Simulation summary

Ca2Cu6P5 (I4/mmm, #139), (101) facet, Cu-terminated, with P, P, Cu and Ca beneath by r2SCAN meta-GGA -> out-of-plane displacement of outer copper atoms (positive away from the slab centre) -0.29 Å
BaRh2Ge4S6 (Pbca, #61), (010) facet, terminated by half a plane of Ba, with S beneath by r2SCAN meta-GGA -> out-of-plane displacement of outer barium atoms (positive away from the slab centre) -0.60 Å
Pd(AsF6)2 (P-1, #2), (001) facet, F-terminated, with F, F and As beneath by r2SCAN+rVV10 -> out-of-plane displacement of outer fluorine atoms (positive away from the slab centre) 0.01 Å
MgZr2N (R-3m, #166), (10-14) facet, Zr-terminated, with MgN beneath by r2SCAN meta-GGA -> out-of-plane displacement of outer zirconium atoms (positive away from the slab centre) -0.18 Å
Nb3SiC (Cmcm, #63), (130) facet, Si-terminated, with Nb beneath by r2SCAN meta-GGA -> out-of-plane displacement of outer silicon atoms (positive away from the slab centre) 0.06 Å
Ti3AlC (Cmcm), (010) surface, ending in half a plane of Al over 2 Ti by r2SCAN meta-GGA -> out-of-plane displacement of outer aluminum atoms (positive away from the slab centre) -0.11 Å
Mg2Au (Pnma, #62), (100) facet, Mg-terminated, with Mg beneath by r2SCAN meta-GGA -> out-of-plane displacement of outer magnesium atoms (positive away from the slab centre) -0.19 Å
CaAl2O(BO3)2 (R-3c, #167), (01-18) facet, O-terminated, with Al, O and O beneath by r2SCAN meta-GGA -> out-of-plane displacement of outer oxygen atoms (positive away from the slab centre) 0.11 Å
PBr7 (Pnma, #62), (110) facet, Br-terminated, with half a plane of Br, Br, P, half a plane of Br, 2 Br and Br beneath by r2SCAN+rVV10 -> out-of-plane displacement of outer bromine atoms (positive away from the slab centre) 0.06 Å
RbSbBrF3 (P-1, #2), (010) facet, F-terminated, with Rb beneath by r2SCAN meta-GGA -> out-of-plane displacement of outer fluorine atoms (positive away from the slab centre) -0.10 Å
FeNF2 (C2/m, #12), (401) facet, F-terminated, with Fe beneath by r2SCAN+U+rVV10 -> out-of-plane displacement of outer fluorine atoms (positive away from the slab centre) -0.50 Å
CuAuAl4 (P4/mmm, #123), (001) facet, terminated by half a plane of Au, with 2 Al beneath by r2SCAN meta-GGA -> out-of-plane displacement of outer gold atoms (positive away from the slab centre) -0.37 Å